Computed values

[PBEsol with the coupling to phonons] C6 P1 Sr2 (P-3m1, no. 164): linear specific heat coefficient = 5.17 mJ/(mol K²)
[PBEsol with the coupling to phonons] In3 Te2 Tl1 (P3m1, no. 156): linear specific heat coefficient = 6.35 mJ/(mol K²)
[PBEsol with the coupling to phonons] Zr2RhH2 (I4/mmm): linear specific heat coefficient = 13.25 mJ/(mol K²)
[PBEsol with the coupling to phonons] Hg3 Sr1 (P6_3/mmc, no. 194): linear specific heat coefficient = 10.00 mJ/(mol K²)